| compound | symmetry | theory | remark | alloy formation enthalpy from the P4/nmm parent compounds YScSb and LaScSb [meV atom⁻¹] |
|---|---|---|---|---|
| orthorhombic LaYSc₂Sb₂ | Imma, No. 74 | rev-vdW-DF2 | doubtful: it includes the strain energy of another functional's geometry | 17.42 |